Simulation summary

According to DFT (PBEsol), Y2ScTl9 in P-3m1 has a density of states within about 0.4 eV of the Fermi level of 0.514 states/eV per atom.

According to hybrid DFT (HSE06), Sc2TaNbO8 in Cmmm has a computed smallest direct gap of 3.777 eV.

At the DFT (PBEsol) level, α-cristobalite silica(100) surface (slab thickness = 7.6 Å) shows a computed band gap of 5.51 eV. Experiment gives bulk SiO2 (amorphous, fused silica) a band gap of 9.0 eV (298 K).

At the DFT (PBEsol) level, La2Pt3AuSn2Si2 in C2 (remark: doubtful: the cell and its end members may not have kept one structure) shows an energy of mixing from La2Pt3AuSi4 and La2Pt3AuSn4 in the C2 structure of 86.98 meV/atom.

According to DFT (PBEsol), a film, in (001) orientation, of RuPt4 (parent-cubic {110} orientation, with a thickness of about 14 Å) has a computed band gap of 0.00 eV.

At the DFT (PBE) level, the (100) surface of TaNiAl2 in I-4m2 (7.5 Å film) shows a density of states within about 0.2 eV of the Fermi level of 0.774 states/eV per atom.

At the DFT (r2SCAN) level, the (11-20) surface of NaLaOSe in R3m (12.0 Å film) (remark: doubtful: it includes the strain energy of another functional's geometry) shows a surface energy of 0.46 J/m2.

At the DFT (PBE) level, a substitutional Si dopant in cubic diamond (carbon) (substitution level 1/54) shows a substitution energy of 4.26 eV.

According to PBE0@PBE, Cd3S2Se in P31m has a computed widest gap near the Fermi level of 2.669 eV and a computed gap between filled and empty levels of 2.669 eV.

At the DFT (PBEsol) level, HfSnSe4 in C2 shows a volume of 30.2 Å³/atom.

According to DFT (PBEsol), Al3As2Sb(100) surface in Imm2 (slab thickness = 8.3 Å) (remark: doubtful: the k-points may have missed a band edge, or a crossing of bands) has an electron affinity of 4.25 eV.

According to HSE06@PBE, a neutral O vacancy defect (next to 1 Si) in Mg4GeSiO8 in I-4 (28 atoms per supercell) has a computed widest gap near the Fermi level of 3.678 eV and a computed gap between filled and empty levels of 3.678 eV.

At the PBE+D3(BJ) level, Si3C2Ge in Imm2 shows a density of states within about 0.4 eV of the Fermi level of 0.127 states/eV per atom.

At the hybrid DFT (HSE06) level, C substituting for N (site 2 of 2) in beta-Si3N4 in P63/m (12.5% C) (remark: doubtful) shows a net spin moment of the cell of 0.200 μB and a largest spin moment on one atom of 0.091 μB.

At the DFT (PBE) level, Co2Al3(100) surface in C2/m (slab thickness = 7.4 Å) (remark: doubtful: the cells may differ in a second way, such as a distortion that only some of them made, so their differences needn't come from the stated change) shows a work function of 3.78 eV.

At the DFT (PBEsol) level, Si4GeC3 in P-43m shows a lattice constant a of 4.655 Å.